Calculated properties

tetragonal TiMo8(110) surface [#139], 13.3-Å-thick slab
functional: r²SCAN+SOC
electron work function: 4.56 eV

Pd2CuSn [P4/mmm], Pb substituting for Sn, 1 in 8
functional: HSE06
electronic density of states near the Fermi level (within about 0.4 eV): 0.314 states/eV per atom

tetragonal MoRu2Ni [#123]
functional: r2SCAN
cell parameter a: 3.810 Å
lattice parameter c: 3.644 Å

GaPbIO6 [P312], (11-20) surface, 7.8 Å film
functional: r²SCAN+rVV10
electron affinity: 5.18 eV

trigonal MgHg2ZnTe4 [#156], Ag at the Zn position (Ag_Zn), 1 of 4 replaced
functional: LDA
remark: doubtful: it includes the strain energy of another functional's geometry
substitutional energy: 0.89 eV

Ca4PdAg [P4/mcc], (110) surface, 10.4 Å film
functional: PBEsol
electronic density of states near the Fermi level (within about 0.2 eV): 0.627 states/eV per atom

WMoPt4 [P4/mmm], (110) surface, 3.9 Å film
functional: PBEsol
electron work function: 5.15 eV

tetragonal AlGaPAs [#119]
functional: vdW-DF3-opt2
remark: doubtful: the cell and its end members may not have kept one structure
E_mix (ref. Al2PAs and Ga2PAs, both P4/mmm): 9.169 meV atom⁻¹